Calculated properties

According to PBEsol + Kubo-Greenwood, randomly distributed N interstitials in AlIr (space group Pm-3m) (concentration of 2.8 per 100 lattice sites, starting from the MLIP-selected site, no lattice vibrations, isotropic average) (remark: not checked against measurements; the extrapolation to zero broadening is over 20% unsure; spin-orbit coupling, which is left out, would probably raise it; the interstitials may not be on their most stable site; another site could change it twofold or more; many interstitials left their starting site) has a ρ0 of 73.3 uOhm cm and a residual resistivity per unit defect concentration of 26 μΩ cm per % of sites.
At the r2SCAN-D4//ωB97X-D3(BJ) level, the appearance of Br⁺ from gaseous SiCl2BrI under electron impact (co-products: SiCl2I + 2 e⁻) (remark: not checked against measurements) shows a thermochemical reaction threshold ΔE(0 K) of 15.50 eV.
According to transition-state theory on rev-vdW-DF2//r2SCAN+rVV10, MoOF4 adsorbed on a full inhibitor layer of (dimethylamino)trimethylsilane (bound by SiMe3(NMe2) → SiC5H14N* + ½ H2; 2.0 per nm²), less one molecule per cell, on bare (110) face of molybdenum (A = 1.54 nm², P = 10 Pa) (remark: not checked against measurements; its electronic state is in doubt; with estimated vibrations) has a log10 of the equilibrium fractional coverage of the molecular (non-dissociated) precursor state at 400 °C, ignoring its reactions of 0.0.
According to ωB97M-V with measured sublimation enthalpies and rev-vdW-DF2's formation energy of the solid, the reaction 2 Ru(tmm)(CO)3(g) + 3 SiH4(g) → Ru2Si3(s) + 4 C2H2(g) + 6 CO(g) + 8 H2(g) (tmm: trimethylenemethane) (remark: this method missed its lab check) has a reaction enthalpy at 298 K of 6.56 eV.
At the r2SCAN-D4//ωB97X-D3(BJ) level, the electron-attachment-induced cleavage of vapor-phase GeH3 into neutral GeH2 and the atomic hydrogen anion (remark: not checked against measurements) shows a thermochemical reaction threshold ΔE(0 K) of 1.93 eV.
According to r2SCAN + defect scattering theory, a substitutional P impurity at the Si site in CoSi2 (space group Fm-3m) (remark: not checked against measurements) has a specific residual resistivity (dilute limit) of 0.642 μΩ cm per at.%.
According to transition-state theory on r2SCAN+rVV10, the reaction O-H* + HfCp(NMe2)3 → O-Hf(C5H5)(NMe2)2* + HNMe2 (HfCp(NMe2)3 = (cyclopentadienyl)tris(dimethylamido)hafnium) at a full inhibitor layer of pivalic acid (bound by tBuCOOH + OH* → C5H9O2* + H2O; 2.8 per nm²), less one molecule per cell, on amorphous SiO2 with 4.1 OH per 100 Å² of surface (A = 1.45 nm², P = 10 Pa) (remark: not checked against measurements; an unconfirmed saddle; one patch of a glass that a learned potential made; the slab has a lower form; with estimated vibrations) has an Arrhenius activation energy of the reaction from the adsorbed state at 250 °C of 0.83 eV, a log10(ν / s⁻¹) of the reaction out of the adsorbed state at 250 °C of 10.5, a log10 of the first-order rate constant for reaction of the adsorbed species, in s⁻¹, at 250 °C of 2.5, a log10 of the reverse rate constant in s⁻¹ at 250 °C of 11.8 and a log10 of the fraction of impinging molecules that react at 250 °C of -7.9.
At the ωB97M-V/SMD//B3LYP-D4 with 12 explicit outer waters plus a DLPNO-CCSD(T) correction found without them level, the aqueous half-reaction [Au(C2O4)(H2O)2]⁺ + 2 e⁻ ⇌ [Au(C2O4)(H2O)]⁻ + H2O (ligand, in any protonation state: oxalate) (remark: the method's mean absolute error on like measurements is 0.09 V) shows a standard potential E° vs. SHE of 1.10 V.
At the HSE06 level, a substitutional Ge impurity at the Zr site in monoclinic ZrO2 (charge +1, spin 1/2, about C1 symmetry, nucleus: Zr with 7 O at 2.02 to 2.29 Å, 2.14 Å from the atom with the most spin) (remark: the isotropic part lacks core polarization) shows a b(⁹¹Zr) (axial hf coupling, A∥ = a + 2b) of -0.55 MHz.
According to rev-vdW-DF2, C adsorbed on Rh(100) (1.7 carbon atoms per square nanometre, energetically most favourable site) has a maximum atomic displacement d_max in the host of 0.13 Å and an E_strain(host) of 0.34 eV.
At the transition-state theory on r2SCAN+rVV10 level, the reaction O-H* + Ru(tmm)(CO)3 → O-Ru(CO)3(tmm·H)* (Ru(tmm)(CO)3 = tricarbonyl(trimethylenemethane)ruthenium) on non-crystalline RuO2 skin on Ru(0001) carrying 3.8 OH groups per nm² (native oxide of ruthenium, modelled) (A = 1.57 nm², P = 10 Pa) (remark: this method missed its lab check on sticking probabilities; a lower path may exist; one patch of a glass that a learned potential made) shows a log10 of the reverse rate constant in s⁻¹ at 250 °C of 1.3.
According to PBE0-D3(BJ) on r2SCAN+rVV10 geometries, the reaction Zr-O + H2O → Zr-OH + H-O of one molecule with one Zr-O bond in non-crystalline ZrSiO4 (one bond chosen as representative, 2.12 Å long, coordination 7 O at the attacked Zr and 3 Zr at the leaving O, angles to the bond at that O 109° and 132°) (remark: a learned potential made the glass) has a calculated band gap Eg at Γ of the pristine host (no molecule present) of 6.33 eV and a calculated Eg(Γ) of the cell in the reactant complex of 6.39 eV.
According to PBEsol, an adsorbed copper cluster of 6 atoms on clean α-MoO3(010) (unreacted with the surface) (remark: the same calculation in r2SCAN+rVV10 missed its lab check; may include a change of the surface itself) has an energy of the heaped or upright form less the flat-lying form of 0.16 eV.
At the PBEsol level, YHg (space group Pm-3m) (r2SCAN structure) shows a Fermi velocity averaged over the Fermi surface of 4.97 ×10⁵ m/s.
According to ωB97M-V//ωB97X-D3(BJ), cleavage of the SF3Br–F bond in gas-phase SF4Br (remark: not checked against measurements; a species has a lower, rearranged form; the neutral has a lower form) has a BDE(0 K) of 1.44 eV.
At the r2SCAN+rVV10 on r2SCAN geometries level, one impact of a neutral 25 eV He atom on uncovered W(100) substrate (incident along the normal, on a line that passes 1.36 Å from W at the top and 1.23 Å from W 1.5 Å below the top, slab at 0 K, at the moment of the greatest force on the projectile) (remark: not checked against measurements; one trajectory, not a mean) shows a system potential energy measured from that of the unperturbed target and the free projectile of 15.96 eV.
At the optB86b-vdW on r2SCAN geometries level, vacancy-mediated Ti diffusion in Al2Cu (space group I4/mcm) (Al-site substitutional–vacancy pair, vacancy also on the Al site) (remark: not checked against measurements) shows a vacancy–solute binding energy, positive for attraction of 0.72 eV.
According to optB88-vdW//r2SCAN+rVV10, the reaction [C6H4N3]* + MoCl5 → Cl* + [C6H4N3]MoCl4 at a full inhibitor layer of benzotriazole (bound by benzotriazole + OH* → C6H4N3* + H2O; 3.6 per nm²), less one molecule per cell, on amorphous Al2O3 with 7.2 OH per nm² (1.11 nm² cell) (remark: not checked against measurements; one patch of a glass that a learned potential made; the slab has a lower form) has an overall reaction energy, separated reactants to separated products of 0.64 eV.
At the scalar-relativistic r2SCAN level, a free pair of neutral sodium and silicon atoms (unrestricted formalism, lowest electronic state obtained) shows a twice the total spin projection (2S_z) at 0.1 Å of 1, a twice the total spin projection (2S_z) at 0.125 Å of 1, a twice the total spin projection (2S_z) at 0.15 Å of 1, a twice the total spin projection (2S_z) at 0.2 Å of 1, a twice the total spin projection (2S_z) at 0.25 Å of 1 and a twice the total spin projection (2S_z) at 0.3 Å of 1.
At the ωB97M-V//ωB97X-D3(BJ) level, the neutral loss of O from rearranged gaseous SnOI⁺ yielding the fragment ion SnI⁺ (remark: not checked against measurements) shows an E_diss at 0 K of 2.78 eV.
According to r²SCAN, an O atom (bonded to 3 Ga and 1 Zn; to 2 Ga and 1 Zn without the defect; 3.66 Å from the defect) at interstitial H (charge -1; as a hydroxyl; nearest metals Zn at 2.3 Å, In at 2.5 Å, In at 2.6 Å, In at 2.7 Å and In at 2.9 Å) in a-InGaZnO4 model prepared by cooling at 270 K/ps (remark: not checked against measurements; a learned potential made the glass; metals trap two of the electrons, and in HSE06 such forms are almost never as stable as charge +1; without the cell's charged background, about 0.2 eV higher per unit of positive charge; with the core hole its sign may differ) has an initial-state O 1s core-level binding energy shift relative to the O average in the defect-free film of 0.54 eV and an initial-state ΔBE(O 1s) vs. the same atom without the defect of -0.04 eV.
According to r2SCAN+rVV10, HF/Ge(100) at a coverage of 6.3 HF per nm², starting from the clean p(2×2) buckled-dimer surface (1.28 nm² surface cell) (remark: a rebuilt layer, which a real surface needn't reach; from a provisional projection) has a mean ICOHP of the intact Ge–Ge back bonds before modification, for surface Ge bonded to 1 H of the added atoms of -4.80 eV and a final-state average ICOHP of the unbroken back bonds to Ge of surface Ge atoms having 1 added H neighbors of -5.15 eV.
According to PBEsol, a substitutional Co impurity at the Ta site in θ-TaN (space group P-6m2) (remark: not checked against measurements) has a ΔEf at a hydrostatic volume change ΔV/V0 = -1.5% of -104 meV, a ΔEf at a hydrostatic volume change ΔV/V0 = +1.5% of 92 meV, a formation energy shift under -2% in-plane biaxial strain on (001) of -200 meV, a formation energy shift under +2% in-plane biaxial strain on (001) of 89 meV, a formation energy change ΔE_form (uniaxial stress ∥ [100], -1% strain) of -29 meV and a formation energy change ΔE_form (uniaxial stress ∥ [100], +1% strain) of 22 meV.
According to ωB97M-V//ωB97X-D3(BJ), gaseous GaMe(iBu) (name: isobutyl(methyl)gallium) has a root-mean-square orbital radius r_rms of the excess electron (relaxed anion) of 2.2 Å.